Computed values

| Compound | System | Theory | Remark | Reaction barrier from the adsorbed state [eV] | Transition-state level, with the zero of energy at the separated reactants [eV] |
|---|---|---|---|---|---|
| amorphous SiO2 with 4.1 OH per nm², carrying the product of O-H* + Ru(tmm)(CO)3 → O-Ru(CO)3(tmm·H)* | reaction Ru(CO)3(tmm·H)* + H2 → Ru(CO)2(tmm·H)(H2)* + CO, 1.45 nm² cell | HSE06-D3(BJ)//r2SCAN+rVV10 | not checked against measurements; a lower path may exist; one patch of a glass that a learned potential made; the ligand could probably leave far faster unaided; the slab has a lower form | 1.44 | 1.33 |